* Ti4GaSi7 in I-4m2: r2SCAN bulk elastic modulus 136 GPa
* CrSnSe3 in R-3: r2SCAN+rVV10 bulk elastic modulus 39 GPa
* 6H-rubidium magnesium fluoride: r2SCAN bulk elastic modulus 65 GPa
* Sr2P2O7 in Pnma: r2SCAN+rVV10 bulk elastic modulus 71 GPa
* Heusler LiAg2In in Fm-3m: r2SCAN bulk elastic modulus 70 GPa
* Mo24Si7P in Im-3: r2SCAN bulk elastic modulus 265 GPa
* In7Ga8Al16WO48 in C2: r2SCAN bulk elastic modulus 126 GPa
* La2Rh4In3 in Cmce: r2SCAN bulk elastic modulus 111 GPa
* Fe3Rh4Ge in P4/mmm: r2SCAN bulk elastic modulus 219 GPa
* W2P3 in C2/m: r2SCAN bulk elastic modulus 151 GPa
* CaY3 in P-6m2: r2SCAN+rVV10 bulk elastic modulus 34 GPa
* 1T-platinum disulfide: r2SCAN+rVV10 bulk elastic modulus 50 GPa
* CsSmSiS4 in P2_12_12_1: r2SCAN+rVV10 bulk elastic modulus 27 GPa
* Hf3Se2 in I4/mmm: r2SCAN+D4 bulk elastic modulus 61 GPa
* Sr16Sc7TiW8O48 in P-1: r2SCAN+U bulk elastic modulus 163 GPa
* Ni2VTe3 in P6_3/mmc: r2SCAN bulk elastic modulus 61 GPa